First-principles data

Al5 Co2 Ni1 Pt2 [Amm2], +1.2% uniaxial strain along [010] | DFT (PBEsol) | calculated band gap: 0.00 eV
Ga6 In1 P7 [I4̄m2] | DFT (PBEsol) | calculated band gap: 1.34 eV
In5 Sb1 Se9 [P31m] | HSE03 | calculated band gap: 0.65 eV
LuV4Cu3O12 [Im-3] | GAM | calculated band gap: 0.00 eV
Ba1 Mn2 P1 Sb1 [I4mm], spins ferromagnetic | DFT (PBEsol) | calculated band gap: 0.00 eV
K4LiCuAsBi [Cm] | LC-ωPBE | calculated band gap: 5.26 eV
Co2 Cu8 Pt1 [C2/m] | DFT-LDA | calculated band gap: 0.00 eV
BaCaSeTe [R3m] | r2SCAN meta-GGA | calculated band gap: 1.96 eV
33R-silicon carbide [R3m], +2.4% biaxial strain in the (10-10) plane, other dimensions held | HSE06 hybrid DFT | calculated band gap: 2.67 eV; vs measured: unstrained SiC (33R, R3m): band gap = 3.0 eV (4.2 K, indirect, exciton energy gap, optical absorption)
Cl1 Co1 S1 [C2/m] | DD-RSH-CAM | calculated band gap: 3.01 eV
F2 H4 K3 Rb3 [C2] | DFT-LDA | calculated band gap: 3.13 eV
Ba1 Cl5 I1 Li1 Y1 [P1], on the lattice of LiBaBiICl5 | HSE06 hybrid DFT | calculated band gap: 5.20 eV
Sc4CdCu2Zn [R-3m] | WC | calculated band gap: 0.00 eV
Ca1 In1 Sn1 [P6₃/mmc], at 1 GPa | DFT (PBEsol) | calculated band gap: 0.00 eV
Cd3Hg4Se2Te5 [R3m] | PBEsol+D3(BJ) | calculated band gap: 0.00 eV
Ga3 In3 P2 Sb4 [Cm], -1.5% biaxial strain in the (001) plane | HSE06 hybrid DFT | calculated band gap: 0.16 eV